Relaxed structures from a DFT study of one impact of a neutral 50 eV Ar atom on Si(100)-(2×1), with one Br on each dimer atom; on a line that passes 1.79 Å from Br 2.1 Å above the top and 1.40 Å from Si at the top

They can include metastable forms, forms that only their symmetry keeps from distorting, and reference structures, such as a clean host or a free molecule. Many lattices were held, and may come from another functional. Learned potentials proposed many of the starting structures, and made any amorphous part.

A slab after an impact (15 Br, 32 H and 144 Si atoms, net moment 1 μB), relaxed in r2SCAN with the first 64 atoms held:
191
Lattice="10.8715 10.8715 0 -10.8715 10.8715 0 0 0 27.7" pbc="T T F"
H 0.806 0.806 2.004
H 1.912 1.912 2.004
H -1.914 3.522 2
H 3.524 3.524 2.004
H -0.804 4.632 2
H 4.63 4.63 2.004
H -4.63 6.241 2.004
H 0.804 6.24 2
H 6.242 6.242 2.004
H -3.524 7.348 2.004
H 1.914 7.349 2
H 7.348 7.348 2.004
H -7.35 8.958 2
H -1.912 8.959 2.004
H 3.522 8.958 2
H 8.959 8.959 2.004
H -6.24 10.067 2
H -0.806 10.066 2.004
H 4.632 10.067 2
H 10.066 10.066 2.004
H -4.632 11.676 2
H 0.806 11.677 2.004
H 6.24 11.676 2
H -3.522 12.785 2
H 1.912 12.784 2.004
H 7.349 12.785 2
H -1.914 14.394 2
H 3.524 14.395 2.004
H -0.804 15.503 2
H 4.63 15.502 2.004
H 0.804 17.111 2
H 1.914 18.221 2
Si 0 0 2.927
Si -2.718 2.718 2.927
Si 2.718 2.718 2.927
Si -5.436 5.436 2.927
Si 0 5.436 2.927
Si 5.436 5.436 2.927
Si -8.154 8.154 2.927
Si -2.718 8.154 2.927
Si 2.718 8.154 2.927
Si 8.154 8.154 2.927
Si -5.436 10.872 2.927
Si 0 10.872 2.927
Si 5.436 10.872 2.927
Si -2.718 13.589 2.927
Si 2.718 13.589 2.927
Si 0 16.307 2.927
Si -1.359 1.359 4.286
Si -4.077 4.077 4.286
Si 1.359 4.077 4.286
Si -6.795 6.795 4.286
Si -1.359 6.795 4.286
Si 4.077 6.795 4.286
Si -9.513 9.513 4.286
Si -4.077 9.513 4.286
Si 1.359 9.513 4.286
Si 6.795 9.513 4.286
Si -6.795 12.231 4.286
Si -1.359 12.231 4.286
Si 4.077 12.231 4.286
Si -4.077 14.948 4.286
Si 1.359 14.948 4.286
Si -1.359 17.666 4.286
Si -0.001 2.719 5.649
Si -2.718 5.436 5.621
Si 2.718 5.437 5.65
Si -5.436 8.153 5.649
Si -0.001 8.156 5.622
Si 5.436 8.154 5.649
Si -8.153 10.871 5.621
Si -2.717 10.872 5.649
Si 2.719 10.873 5.621
Si 8.153 10.871 5.649
Si -5.436 13.59 5.622
Si 0.001 13.589 5.649
Si 5.435 13.589 5.622
Si -2.717 16.307 5.622
Si 2.718 16.307 5.65
Si 0 19.025 5.621
Si -1.377 4.094 6.988
Si -4.061 6.778 6.988
Si 1.342 6.812 6.987
Si -6.811 9.528 6.987
Si -1.343 9.497 6.989
Si 4.061 9.53 6.987
Si -9.497 12.213 6.985
Si -4.093 12.247 6.987
Si 1.377 12.216 6.989
Si 6.778 12.247 6.986
Si -6.778 14.934 6.987
Si 4.092 14.931 6.989
Si -1.372 14.965 6.987
Si -4.06 17.651 6.987
Si 1.343 17.681 6.987
Si -1.344 20.367 6.986
Si -2.749 2.747 8.34
Si -0.029 5.466 8.341
Si -2.69 8.125 8.341
Si 2.69 8.184 8.34
Si 0.032 10.843 8.342
Si -5.463 10.899 8.338
Si 5.407 10.902 8.341
Si -8.127 13.564 8.335
Si -2.742 13.617 8.338
Si 2.742 13.566 8.347
Si -5.406 16.282 8.339
Si -0.03 16.338 8.342
Si 5.465 16.276 8.342
Si -2.69 18.997 8.342
Si 2.691 19.05 8.339
Si 0.025 21.714 8.338
Si 1.359 4.077 9.601
Si 4.077 6.797 9.601
Si -4.076 9.511 9.6
Si 6.794 9.514 9.603
Si -1.354 12.232 9.602
Si 9.51 12.231 9.6
Si 1.352 14.955 9.613
Si 4.075 17.662 9.604
Si -4.073 4.08 9.787
Si -1.36 6.794 9.786
Si 1.359 9.51 9.787
Si -6.796 12.234 9.773
Si 4.076 12.234 9.784
Si -4.069 14.952 9.775
Si -1.359 17.667 9.786
Si 1.355 20.379 9.775
Si -0.004 2.72 10.916
Si 2.717 5.438 10.917
Si -5.429 8.151 10.917
Si 5.433 8.157 10.921
Si -2.714 10.866 10.914
Si 8.151 10.875 10.92
Si -0.011 13.597 10.931
Si 2.711 16.317 10.932
Si -2.715 5.439 11.182
Si -0.002 8.151 11.18
Si -8.156 10.87 11.155
Si 2.716 10.875 11.173
Si -5.434 13.595 11.154
Si 5.434 13.594 11.173
Si -2.719 16.309 11.177
Si -0.001 19.027 11.176
Si 1.288 1.42 12.388
Si -1.281 4.01 12.415
Si 4.018 4.147 12.389
Si 1.427 6.717 12.414
Si -4.142 6.871 12.416
Si 6.724 6.867 12.406
Si 4.143 9.448 12.409
Si -6.727 9.451 12.384
Si -1.429 9.582 12.412
Si 9.443 9.584 12.404
Si -4.011 12.167 12.38
Si 6.861 12.165 12.407
Si 1.29 12.306 12.407
Si -1.299 14.888 12.43
Si 4.007 15.024 12.409
Si 1.424 17.61 12.429
Si -0.505 0.507 13.607
Si -2.212 2.214 13.61
Si 2.241 3.196 13.586
Si 0.53 4.907 13.625
Si -5.938 5.947 13.612
Si 4.929 5.941 13.609
Si 3.222 7.648 13.611
Si -7.634 7.667 13.611
Si -3.242 8.685 13.617
Si 7.647 8.662 13.61
Si -4.931 10.377 13.55
Si 5.94 10.369 13.612
Si -0.504 11.381 13.609
Si -2.23 13.075 13.602
Si 2.214 14.1 13.614
Si 0.505 15.807 13.623
Br -8.001 13.441 15.63
Br -2.722 2.722 15.714
Br -5.432 5.433 15.715
Br 0.03 5.406 15.733
Br 5.436 5.435 15.714
Br -2.749 8.184 15.733
Br 2.711 8.159 15.713
Br -8.033 8.277 15.717
Br -10.869 10.87 15.711
Br 0.001 10.87 15.709
Br 5.432 10.876 15.715
Br -2.851 13.47 15.703
Br 2.722 13.584 15.717
Br 0 16.305 15.733
Br -2.713 19.02 15.711

A slab (16 Br, 32 H and 144 Si atoms), relaxed in PBEsol with the first 64 atoms held:
192
Lattice="10.8715 10.8715 0 -10.8715 10.8715 0 0 0 27.7" pbc="T T F"
H 0.806 0.806 2.004
H 1.912 1.912 2.004
H -1.914 3.522 2
H 3.524 3.524 2.004
H -0.804 4.632 2
H 4.63 4.63 2.004
H -4.63 6.241 2.004
H 0.804 6.24 2
H 6.242 6.242 2.004
H -3.524 7.348 2.004
H 1.914 7.349 2
H 7.348 7.348 2.004
H -7.35 8.958 2
H -1.912 8.959 2.004
H 3.522 8.958 2
H 8.959 8.959 2.004
H -6.24 10.067 2
H -0.806 10.066 2.004
H 4.632 10.067 2
H 10.066 10.066 2.004
H -4.632 11.676 2
H 0.806 11.677 2.004
H 6.24 11.676 2
H -3.522 12.785 2
H 1.912 12.784 2.004
H 7.349 12.785 2
H -1.914 14.394 2
H 3.524 14.395 2.004
H -0.804 15.503 2
H 4.63 15.502 2.004
H 0.804 17.111 2
H 1.914 18.221 2
Si 0 0 2.927
Si -2.718 2.718 2.927
Si 2.718 2.718 2.927
Si -5.436 5.436 2.927
Si 0 5.436 2.927
Si 5.436 5.436 2.927
Si -8.154 8.154 2.927
Si -2.718 8.154 2.927
Si 2.718 8.154 2.927
Si 8.154 8.154 2.927
Si -5.436 10.872 2.927
Si 0 10.872 2.927
Si 5.436 10.872 2.927
Si -2.718 13.589 2.927
Si 2.718 13.589 2.927
Si 0 16.307 2.927
Si -1.359 1.359 4.286
Si -4.077 4.077 4.286
Si 1.359 4.077 4.286
Si -6.795 6.795 4.286
Si -1.359 6.795 4.286
Si 4.077 6.795 4.286
Si -9.513 9.513 4.286
Si -4.077 9.513 4.286
Si 1.359 9.513 4.286
Si 6.795 9.513 4.286
Si -6.795 12.231 4.286
Si -1.359 12.231 4.286
Si 4.077 12.231 4.286
Si -4.077 14.948 4.286
Si 1.359 14.948 4.286
Si -1.359 17.666 4.286
Si -2.725 5.442 5.626
Si -0.007 8.16 5.626
Si -8.16 10.878 5.626
Si 2.711 10.878 5.626
Si -5.442 13.596 5.626
Si 5.429 13.596 5.626
Si -2.725 16.314 5.626
Si -0.007 19.032 5.626
Si -0.005 2.723 5.655
Si 2.713 5.441 5.655
Si -5.441 8.159 5.655
Si 5.431 8.159 5.655
Si -2.723 10.877 5.655
Si 8.148 10.877 5.655
Si -0.005 13.595 5.655
Si 2.713 16.313 5.655
Si -1.383 4.101 6.992
Si -4.068 6.786 7.001
Si 1.335 6.819 6.992
Si -6.818 9.536 6.992
Si -1.35 9.504 7.001
Si 4.053 9.536 6.992
Si -9.504 12.222 7.001
Si 1.368 12.222 7.001
Si -4.101 12.254 6.992
Si 6.771 12.254 6.992
Si -6.786 14.94 7.001
Si 4.086 14.94 7.001
Si -1.383 14.972 6.992
Si -4.068 17.657 7.001
Si 1.335 17.69 6.992
Si -1.35 20.375 7.001
Si -2.763 2.763 8.35
Si -0.045 5.481 8.35
Si -8.198 8.199 8.35
Si 2.673 8.199 8.35
Si -5.481 10.916 8.35
Si 5.391 10.916 8.35
Si -2.763 13.634 8.35
Si -0.045 16.352 8.35
Si -5.422 5.423 8.355
Si -2.705 8.14 8.355
Si -10.858 10.858 8.355
Si 0.013 10.858 8.355
Si -8.14 13.576 8.355
Si 2.731 13.576 8.355
Si -5.422 16.294 8.355
Si -2.705 19.012 8.355
Si -1.378 1.378 9.619
Si 1.34 4.096 9.619
Si -6.813 6.813 9.619
Si 4.058 6.813 9.619
Si -4.096 9.531 9.619
Si 6.776 9.531 9.619
Si -1.378 12.249 9.619
Si 1.34 14.967 9.619
Si -4.091 4.092 9.796
Si -1.373 6.81 9.795
Si -9.527 9.528 9.795
Si 1.345 9.528 9.795
Si -6.809 12.245 9.795
Si 4.062 12.245 9.795
Si -4.091 14.964 9.796
Si -1.373 17.681 9.795
Si -0.017 2.735 10.942
Si 2.7 5.453 10.941
Si -5.453 8.171 10.942
Si 5.418 8.171 10.942
Si -2.735 10.889 10.942
Si 8.136 10.889 10.942
Si -0.017 13.607 10.942
Si 2.7 16.325 10.941
Si -2.737 5.456 11.184
Si -0.019 8.174 11.184
Si -8.173 10.892 11.184
Si 2.698 10.892 11.184
Si -5.455 13.61 11.184
Si 5.416 13.61 11.184
Si -2.737 16.328 11.184
Si -0.019 19.045 11.184
Si 1.275 1.444 12.427
Si -1.314 4.032 12.417
Si 3.992 4.161 12.427
Si 1.405 6.75 12.417
Si -4.161 6.879 12.427
Si 6.711 6.879 12.427
Si -6.749 9.467 12.417
Si 4.122 9.467 12.417
Si -1.443 9.597 12.427
Si 9.428 9.597 12.427
Si -4.031 12.185 12.417
Si 6.84 12.185 12.417
Si 1.275 12.315 12.427
Si -1.314 14.903 12.417
Si 3.992 15.033 12.427
Si 1.404 17.621 12.417
Si -0.528 0.528 13.625
Si -2.232 2.232 13.616
Si 2.189 3.247 13.626
Si 0.485 4.951 13.616
Si -5.964 5.964 13.625
Si 4.908 5.964 13.625
Si -7.668 7.668 13.616
Si 3.204 7.668 13.616
Si -3.247 8.683 13.626
Si 7.625 8.683 13.626
Si -4.951 10.387 13.616
Si 5.921 10.387 13.616
Si -0.528 11.4 13.625
Si -2.232 13.104 13.616
Si 2.189 14.119 13.626
Si 0.485 15.823 13.616
Br -0.017 0.017 15.732
Br -2.734 2.734 15.727
Br 2.699 2.737 15.733
Br -5.453 5.452 15.731
Br -0.021 5.457 15.725
Br 5.419 5.452 15.731
Br -8.17 8.171 15.727
Br -2.738 8.173 15.733
Br 2.701 8.171 15.727
Br 8.134 8.173 15.733
Br -5.457 10.893 15.725
Br -0.017 10.888 15.732
Br 5.414 10.893 15.725
Br -2.734 13.606 15.727
Br 2.699 13.609 15.733
Br -0.022 16.329 15.725

A slab after an impact (15 Br, 32 H and 144 Si atoms), relaxed in PBEsol with the first 64 atoms held:
191
Lattice="10.8715 10.8715 0 -10.8715 10.8715 0 0 0 27.7" pbc="T T F"
H 0.806 0.806 2.004
H 1.912 1.912 2.004
H -1.914 3.522 2
H 3.524 3.524 2.004
H -0.804 4.632 2
H 4.63 4.63 2.004
H -4.63 6.241 2.004
H 0.804 6.24 2
H 6.242 6.242 2.004
H -3.524 7.348 2.004
H 1.914 7.349 2
H 7.348 7.348 2.004
H -7.35 8.958 2
H -1.912 8.959 2.004
H 3.522 8.958 2
H 8.959 8.959 2.004
H -6.24 10.067 2
H -0.806 10.066 2.004
H 4.632 10.067 2
H 10.066 10.066 2.004
H -4.632 11.676 2
H 0.806 11.677 2.004
H 6.24 11.676 2
H -3.522 12.785 2
H 1.912 12.784 2.004
H 7.349 12.785 2
H -1.914 14.394 2
H 3.524 14.395 2.004
H -0.804 15.503 2
H 4.63 15.502 2.004
H 0.804 17.111 2
H 1.914 18.221 2
Si 0 0 2.927
Si -2.718 2.718 2.927
Si 2.718 2.718 2.927
Si -5.436 5.436 2.927
Si 0 5.436 2.927
Si 5.436 5.436 2.927
Si -8.154 8.154 2.927
Si -2.718 8.154 2.927
Si 2.718 8.154 2.927
Si 8.154 8.154 2.927
Si -5.436 10.872 2.927
Si 0 10.872 2.927
Si 5.436 10.872 2.927
Si -2.718 13.589 2.927
Si 2.718 13.589 2.927
Si 0 16.307 2.927
Si -1.359 1.359 4.286
Si -4.077 4.077 4.286
Si 1.359 4.077 4.286
Si -6.795 6.795 4.286
Si -1.359 6.795 4.286
Si 4.077 6.795 4.286
Si -9.513 9.513 4.286
Si -4.077 9.513 4.286
Si 1.359 9.513 4.286
Si 6.795 9.513 4.286
Si -6.795 12.231 4.286
Si -1.359 12.231 4.286
Si 4.077 12.231 4.286
Si -4.077 14.948 4.286
Si 1.359 14.948 4.286
Si -1.359 17.666 4.286
Si -0.056 2.783 5.598
Si -2.749 5.452 5.619
Si 2.71 5.453 5.63
Si -0.016 8.171 5.606
Si -8.176 10.887 5.618
Si -2.728 10.873 5.647
Si 2.741 10.85 5.61
Si -5.425 13.586 5.609
Si 0.025 13.559 5.644
Si 5.439 13.581 5.623
Si -2.698 16.291 5.612
Si 0.011 19.01 5.618
Si 5.464 8.117 5.662
Si -5.457 8.164 5.655
Si 8.176 10.86 5.674
Si 2.725 16.31 5.671
Si 1.34 1.446 6.866
Si 1.336 6.836 6.95
Si -6.747 14.977 6.931
Si -1.413 4.112 6.986
Si -4.111 6.767 6.993
Si -1.375 9.48 6.986
Si 4.08 9.499 6.972
Si -6.829 9.563 7.012
Si -4.104 12.238 6.987
Si 1.406 12.18 6.982
Si 6.788 12.246 6.995
Si -1.352 14.939 6.957
Si 4.083 14.906 7.003
Si -4.022 17.604 7.012
Si 1.321 17.674 7.022
Si -1.305 20.334 7.012
Si 0.038 0.093 8.238
Si 2.719 2.776 8.198
Si -0.073 5.531 8.281
Si -2.748 8.112 8.336
Si 2.714 8.143 8.321
Si 0.065 10.785 8.304
Si 5.431 10.861 8.322
Si -2.717 13.595 8.299
Si 0 16.256 8.35
Si -5.523 10.959 8.366
Si 2.768 13.512 8.368
Si 8.094 13.646 8.367
Si -5.36 16.205 8.369
Si 5.432 16.259 8.37
Si -2.638 18.934 8.367
Si 2.648 19.087 8.37
Si 1.319 4.124 9.469
Si -8.884 10.585 9.499
Si -1.277 12.236 9.511
Si 4.092 6.731 9.579
Si 6.792 9.434 9.57
Si -4.116 9.541 9.567
Si 9.475 12.204 9.568
Si 4.016 17.648 9.631
Si -7.048 12.252 9.73
Si 1.389 14.896 9.651
Si -4.094 4.098 9.831
Si -1.402 6.788 9.762
Si 1.369 9.441 9.762
Si 4.117 12.171 9.786
Si -4.092 14.762 9.815
Si -1.391 17.486 9.79
Si 1.883 19.448 10.717
Si 0.005 2.725 10.775
Si -2.585 10.825 10.765
Si 2.757 5.324 10.863
Si 5.447 8.078 10.91
Si -5.527 8.216 10.888
Si 8.165 10.766 10.869
Si 0.032 13.514 10.948
Si 2.698 16.26 11.016
Si 0.021 8.058 11.147
Si 2.747 10.784 11.136
Si -2.742 5.489 11.221
Si -5.428 13.296 11.181
Si 5.483 13.523 11.192
Si -2.746 16.136 11.193
Si -0.16 18.627 11.43
Si -8.839 12.631 11.469
Si -9.229 10.507 12.223
Si -7.3 9.053 12.28
Si -1.363 9.56 12.311
Si -6.741 14.917 12.318
Si -1.246 3.96 12.357
Si 1.474 6.617 12.356
Si 6.721 6.743 12.374
Si -4.203 7.057 12.406
Si 4.159 9.378 12.393
Si 9.313 9.366 12.368
Si -4.024 11.633 12.382
Si 6.944 12.063 12.397
Si 1.364 12.207 12.394
Si -1.406 14.625 12.449
Si 4.075 14.96 12.436
Si 1.273 17.221 12.663
Si -3.525 9.236 13.248
Si 2.305 3.112 13.387
Si -2.009 2.039 13.487
Si 0.59 4.796 13.545
Si 10.468 11.024 13.474
Si 4.936 5.844 13.555
Si -5.863 5.892 13.637
Si 3.251 7.555 13.564
Si 7.55 8.525 13.611
Si 5.948 10.297 13.607
Si -0.445 11.285 13.573
Si -2.331 12.759 13.577
Si 2.296 13.945 13.645
Si 0.394 15.385 13.781
Si 3.112 18.198 13.789
Br -8.112 12.984 15.324
Br -3.727 9.211 15.478
Br -2.415 2.458 15.641
Br 0.018 10.621 15.648
Br 0.027 21.388 15.6
Br -5.131 5.302 15.657
Br 0.143 5.258 15.681
Br 2.771 8.037 15.685
Br 5.498 10.799 15.729
Br -2.869 13.296 15.673
Br 2.874 13.374 15.717
Br -5.497 16.111 15.653
Br -2.718 18.827 15.674
Br -0.035 15.922 15.898
Br 2.854 18.865 15.897

A slab (16 Br, 32 H and 144 Si atoms), relaxed in RPBE with the first 64 atoms held:
192
Lattice="10.8715 10.8715 0 -10.8715 10.8715 0 0 0 27.7" pbc="T T F"
H 0.806 0.806 2.004
H 1.912 1.912 2.004
H -1.914 3.522 2
H 3.524 3.524 2.004
H -0.804 4.632 2
H 4.63 4.63 2.004
H -4.63 6.241 2.004
H 0.804 6.24 2
H 6.242 6.242 2.004
H -3.524 7.348 2.004
H 1.914 7.349 2
H 7.348 7.348 2.004
H -7.35 8.958 2
H -1.912 8.959 2.004
H 3.522 8.958 2
H 8.959 8.959 2.004
H -6.24 10.067 2
H -0.806 10.066 2.004
H 4.632 10.067 2
H 10.066 10.066 2.004
H -4.632 11.676 2
H 0.806 11.677 2.004
H 6.24 11.676 2
H -3.522 12.785 2
H 1.912 12.784 2.004
H 7.349 12.785 2
H -1.914 14.394 2
H 3.524 14.395 2.004
H -0.804 15.503 2
H 4.63 15.502 2.004
H 0.804 17.111 2
H 1.914 18.221 2
Si 0 0 2.927
Si -2.718 2.718 2.927
Si 2.718 2.718 2.927
Si -5.436 5.436 2.927
Si 0 5.436 2.927
Si 5.436 5.436 2.927
Si -8.154 8.154 2.927
Si -2.718 8.154 2.927
Si 2.718 8.154 2.927
Si 8.154 8.154 2.927
Si -5.436 10.872 2.927
Si 0 10.872 2.927
Si 5.436 10.872 2.927
Si -2.718 13.589 2.927
Si 2.718 13.589 2.927
Si 0 16.307 2.927
Si -1.359 1.359 4.286
Si -4.077 4.077 4.286
Si 1.359 4.077 4.286
Si -6.795 6.795 4.286
Si -1.359 6.795 4.286
Si 4.077 6.795 4.286
Si -9.513 9.513 4.286
Si -4.077 9.513 4.286
Si 1.359 9.513 4.286
Si 6.795 9.513 4.286
Si -6.795 12.231 4.286
Si -1.359 12.231 4.286
Si 4.077 12.231 4.286
Si -4.077 14.948 4.286
Si 1.359 14.948 4.286
Si -1.359 17.666 4.286
Si -2.723 5.441 5.649
Si -0.005 8.159 5.649
Si -8.159 10.877 5.649
Si 2.712 10.877 5.649
Si -5.441 13.595 5.649
Si 5.43 13.595 5.649
Si -2.723 16.313 5.649
Si -0.005 19.031 5.649
Si -0.01 2.728 5.679
Si 2.708 5.446 5.679
Si -5.446 8.164 5.679
Si 5.426 8.164 5.679
Si -2.728 10.882 5.679
Si 8.144 10.882 5.679
Si -0.01 13.6 5.679
Si 2.708 16.317 5.679
Si -1.383 4.102 7.044
Si -4.069 6.787 7.04
Si 1.334 6.819 7.044
Si -6.819 9.537 7.044
Si -1.351 9.505 7.04
Si 4.052 9.537 7.044
Si -9.505 12.223 7.04
Si 1.367 12.223 7.04
Si -4.101 12.255 7.044
Si 6.77 12.255 7.044
Si -6.787 14.941 7.04
Si 4.085 14.941 7.04
Si -1.383 14.973 7.044
Si -4.069 17.659 7.04
Si 1.334 17.691 7.044
Si -1.351 20.376 7.04
Si -2.752 2.752 8.421
Si -5.417 5.418 8.419
Si -0.034 5.47 8.421
Si -2.7 8.135 8.419
Si -8.188 8.188 8.421
Si 2.684 8.188 8.421
Si -10.853 10.853 8.419
Si -5.47 10.906 8.421
Si 0.018 10.853 8.419
Si 5.402 10.906 8.421
Si -8.135 13.571 8.419
Si -2.752 13.624 8.421
Si 2.736 13.571 8.419
Si -5.418 16.289 8.419
Si -0.034 16.341 8.421
Si -2.7 19.007 8.419
Si -1.366 1.367 9.716
Si 1.352 4.084 9.716
Si -6.802 6.802 9.716
Si 4.069 6.802 9.716
Si -4.084 9.52 9.716
Si 6.787 9.52 9.716
Si -1.366 12.238 9.716
Si 1.352 14.956 9.716
Si -4.085 4.085 9.879
Si -1.367 6.802 9.879
Si -9.521 9.521 9.879
Si 1.351 9.521 9.879
Si -6.802 12.238 9.879
Si 4.069 12.238 9.879
Si -4.085 14.956 9.879
Si -1.367 17.674 9.879
Si -0.009 2.726 11.064
Si 2.71 5.445 11.064
Si -5.444 8.162 11.064
Si 5.427 8.162 11.064
Si -2.726 10.88 11.064
Si 8.145 10.88 11.064
Si -0.009 13.598 11.064
Si 2.71 16.316 11.064
Si -2.726 5.444 11.291
Si -0.008 8.162 11.292
Si -8.162 10.88 11.291
Si 2.709 10.88 11.292
Si -5.444 13.598 11.291
Si 5.428 13.598 11.291
Si -2.726 16.316 11.291
Si -0.008 19.034 11.292
Si 1.287 1.431 12.563
Si -1.306 4.023 12.56
Si 4.005 4.15 12.563
Si 1.413 6.742 12.561
Si -4.149 6.867 12.563
Si 6.722 6.867 12.563
Si -6.742 9.459 12.561
Si 4.13 9.459 12.561
Si -1.431 9.585 12.563
Si 9.44 9.585 12.563
Si -4.023 12.177 12.56
Si 6.849 12.177 12.56
Si 1.287 12.303 12.563
Si -1.306 14.894 12.561
Si 4.004 15.021 12.563
Si 1.413 17.613 12.561
Si -0.513 0.513 13.791
Si -2.23 2.23 13.79
Si 2.204 3.232 13.791
Si 0.487 4.949 13.788
Si -5.948 5.949 13.791
Si 4.923 5.949 13.791
Si -7.666 7.666 13.79
Si 3.206 7.666 13.79
Si -3.232 8.668 13.79
Si 7.64 8.668 13.79
Si -4.949 10.385 13.788
Si 5.922 10.385 13.788
Si -0.513 11.385 13.791
Si -2.23 13.102 13.79
Si 2.204 14.103 13.791
Si 0.487 15.821 13.788
Br -0.011 0.011 15.926
Br -2.742 2.742 15.919
Br 2.704 2.733 15.927
Br -5.446 5.446 15.925
Br 5.426 5.445 15.925
Br -0.027 5.462 15.916
Br -8.177 8.177 15.92
Br -2.732 8.168 15.926
Br 2.695 8.177 15.92
Br 8.139 8.168 15.926
Br -5.462 10.898 15.916
Br -0.011 10.883 15.926
Br 5.409 10.898 15.916
Br -2.742 13.613 15.919
Br 2.704 13.605 15.927
Br -0.027 16.334 15.916

A slab after an impact (15 Br, 32 H and 144 Si atoms, net moment 1 μB), relaxed in RPBE with the first 64 atoms held:
191
Lattice="10.8715 10.8715 0 -10.8715 10.8715 0 0 0 27.7" pbc="T T F"
H 0.806 0.806 2.004
H 1.912 1.912 2.004
H -1.914 3.522 2
H 3.524 3.524 2.004
H -0.804 4.632 2
H 4.63 4.63 2.004
H -4.63 6.241 2.004
H 0.804 6.24 2
H 6.242 6.242 2.004
H -3.524 7.348 2.004
H 1.914 7.349 2
H 7.348 7.348 2.004
H -7.35 8.958 2
H -1.912 8.959 2.004
H 3.522 8.958 2
H 8.959 8.959 2.004
H -6.24 10.067 2
H -0.806 10.066 2.004
H 4.632 10.067 2
H 10.066 10.066 2.004
H -4.632 11.676 2
H 0.806 11.677 2.004
H 6.24 11.676 2
H -3.522 12.785 2
H 1.912 12.784 2.004
H 7.349 12.785 2
H -1.914 14.394 2
H 3.524 14.395 2.004
H -0.804 15.503 2
H 4.63 15.502 2.004
H 0.804 17.111 2
H 1.914 18.221 2
Si 0 0 2.927
Si -2.718 2.718 2.927
Si 2.718 2.718 2.927
Si -5.436 5.436 2.927
Si 0 5.436 2.927
Si 5.436 5.436 2.927
Si -8.154 8.154 2.927
Si -2.718 8.154 2.927
Si 2.718 8.154 2.927
Si 8.154 8.154 2.927
Si -5.436 10.872 2.927
Si 0 10.872 2.927
Si 5.436 10.872 2.927
Si -2.718 13.589 2.927
Si 2.718 13.589 2.927
Si 0 16.307 2.927
Si -1.359 1.359 4.286
Si -4.077 4.077 4.286
Si 1.359 4.077 4.286
Si -6.795 6.795 4.286
Si -1.359 6.795 4.286
Si 4.077 6.795 4.286
Si -9.513 9.513 4.286
Si -4.077 9.513 4.286
Si 1.359 9.513 4.286
Si 6.795 9.513 4.286
Si -6.795 12.231 4.286
Si -1.359 12.231 4.286
Si 4.077 12.231 4.286
Si -4.077 14.948 4.286
Si 1.359 14.948 4.286
Si -1.359 17.666 4.286
Si -2.723 5.428 5.647
Si 0.004 8.153 5.641
Si -8.154 10.868 5.647
Si -5.435 13.59 5.644
Si -0.014 2.719 5.67
Si 2.706 5.454 5.662
Si -5.434 8.147 5.675
Si 5.432 8.161 5.679
Si -2.711 10.866 5.668
Si 2.718 10.876 5.654
Si 8.159 10.866 5.687
Si 0.006 13.587 5.68
Si 5.425 13.604 5.667
Si -2.714 16.309 5.653
Si 2.719 16.308 5.69
Si 0.006 19.023 5.66
Si -1.392 4.079 7.043
Si 4.093 4.098 6.999
Si -4.076 6.755 7.039
Si 1.326 6.804 7.044
Si -6.808 9.521 7.035
Si -1.332 9.492 7.026
Si -9.513 12.214 7.02
Si -4.084 12.241 7.025
Si 6.761 12.23 7.04
Si -1.359 14.967 7.042
Si -4.041 17.68 7.038
Si 4.035 9.514 7.05
Si 1.385 12.224 7.056
Si 4.085 14.953 7.088
Si 1.351 17.682 7.062
Si -1.322 20.374 7.065
Si 2.711 2.745 8.332
Si -0.047 5.453 8.419
Si 5.454 5.453 8.38
Si -2.664 8.081 8.369
Si -8.16 8.18 8.442
Si 2.647 8.178 8.441
Si 0.031 10.837 8.413
Si -5.457 10.895 8.394
Si 5.391 10.874 8.421
Si -2.741 13.62 8.398
Si 8.111 13.591 8.417
Si -0.013 16.329 8.444
Si -5.419 5.44 8.489
Si -10.81 10.843 8.455
Si 2.736 13.576 8.47
Si -2.658 19 8.452
Si -4.033 9.47 9.626
Si 1.35 4.084 9.703
Si 4.063 6.807 9.711
Si 6.797 9.51 9.718
Si -1.342 12.239 9.686
Si 9.514 12.226 9.717
Si -6.81 12.325 9.741
Si -6.775 6.873 9.821
Si -4.051 15.022 9.805
Si 1.37 14.982 9.788
Si -1.391 6.753 9.889
Si -9.436 9.521 9.929
Si 1.285 9.483 9.927
Si 4.047 12.183 9.896
Si 6.775 14.902 9.892
Si -1.294 17.679 9.93
Si -2.727 10.847 10.961
Si 0.002 2.721 11.056
Si 2.686 5.462 11.053
Si 5.428 8.159 11.063
Si -5.358 8.263 11.143
Si 8.169 10.855 11.065
Si -0.034 13.583 11.081
Si -5.463 13.688 11.129
Si -8.036 10.97 11.237
Si 2.751 16.333 11.162
Si -2.73 5.367 11.304
Si 2.654 10.846 11.32
Si 5.432 13.509 11.301
Si -2.716 16.317 11.29
Si -0.128 8.137 11.36
Si 0.11 19.007 11.372
Si -4.298 12.004 12.251
Si -6.052 10.274 12.352
Si 1.341 1.423 12.5
Si 4.018 4.167 12.513
Si 9.476 9.544 12.54
Si -1.277 3.98 12.608
Si -4.214 6.715 12.584
Si 1.375 6.726 12.576
Si 6.724 6.861 12.562
Si 4.126 9.449 12.563
Si -1.701 9.499 12.62
Si 6.892 12.135 12.597
Si 1.148 12.199 12.593
Si -1.429 14.784 12.571
Si 3.94 14.843 12.569
Si 1.534 17.615 12.758
Si -0.404 0.433 13.736
Si -2.547 12.898 13.699
Si 2.273 3.183 13.751
Si 0.544 4.891 13.826
Si 4.912 5.954 13.783
Si 3.182 7.662 13.777
Si 7.672 8.645 13.787
Si 5.937 10.346 13.8
Si -0.72 11.298 13.788
Si 8.735 13.005 13.827
Si 2.106 13.982 13.811
Si 0.408 15.724 13.822
Si 4.971 16.494 13.857
Si -3.485 8.457 13.964
Si 3.418 18.251 14.284
Si -5.823 9.183 14.35
Br -10.589 10.643 15.778
Br -3.244 13.279 15.807
Br -7.909 13.378 15.792
Br 5.829 15.881 15.843
Br 5.399 5.491 15.928
Br 2.637 8.226 15.885
Br 5.43 10.861 15.929
Br -0.167 10.965 15.943
Br 2.698 13.562 15.94
Br -0.277 16.025 15.946
Br -2.67 19.025 15.916
Br 0.106 5.33 15.99
Br -2.616 8.037 16.006
Br 8.395 13.333 16.028
Br 2.693 18.248 16.432
